| crystal | space group | case | theory | remark | result |
|---|---|---|---|---|---|
| KIn3Al4Se8 | P1, triclinic | - | r2SCAN+rVV10 | - | net magnetic moment μ 0.00 μB per atom |
| PO2F | P212121, orthorhombic | - | HSE06 hybrid DFT | - | calculated E_gap 7.79 eV |
| AlAsS3 | C2/m, monoclinic | - | the RPA on formation and cohesion (on r2SCAN's orbitals) | - | RPA cohesive energy 3.58 eV/atom; RPA formation energy -0.73 eV/atom |
| FeBSe3 | C2/m, monoclinic | - | r2SCAN+rVV10 | - | volume 22.2 A^3/atom |
| KTlBr4 | Pnma, orthorhombic | (211) face | r2SCAN+rVV10 | - | surface formation energy 0.14 J m-2 |
| Sc4Ni2In3Si | Pm, monoclinic | - | r2SCAN meta-GGA | - | net magnetic moment μ 0.00 μB per atom |
| Nb5O6 | P4/mmm, tetragonal | - | r2SCAN meta-GGA | - | formation enthalpy -2.25 eV/atom |
| Ti12CrAl3 | P-6m2, hexagonal | - | r2SCAN meta-GGA | - | D_calc 4.41 g/cc; atomisation energy per atom 4.58 eV/atom; electronic DOS g(E_F) 0.694 per eV per atom |
| HfMoO4 | C2/m | - | r2SCAN+U | - | bulk modulus B_0 230 GPa |
| Ag2ZnRuO4 | C2/m | - | r2SCAN meta-GGA | - | maximum atomic magnetic moment μ_max 1.12 μB; saturation magnetisation μ_0M_s 0.00 T; energy of the lowest non-ferromagnetic order relative to the ferromagnetic state -14 meV per magnetic atom |
| Ru6Si | Amm2, orthorhombic | - | r2SCAN meta-GGA | - | volume 13.3 A^3/atom |
| AlSiCN | P3m1, trigonal | (10-13) face | r2SCAN meta-GGA | may be polar | surface formation energy 3.05 J m-2 |
| Cu3Be2O5 | P42/mmc, tetragonal | - | r2SCAN+U | - | bulk modulus B_0 188 GPa |
| Al3Si4Sb3 | Imm2, orthorhombic | - | r2SCAN+rVV10 | - | volume 25.2 A^3/atom |
| CrNb4S8 | R3m, rhombohedral | - | r2SCAN+rVV10 | - | volume 17.9 A^3/atom |
| LiFeRhSn | F-43m | - | r2SCAN meta-GGA | - | maximum atomic magnetic moment μ_max 3.35 μB; saturation magnetisation μ_0M_s 0.76 T; absolute DOS spin polarization at E_F 37 %; energy of the lowest non-ferromagnetic order relative to the ferromagnetic state 34.1 meV per magnetic atom |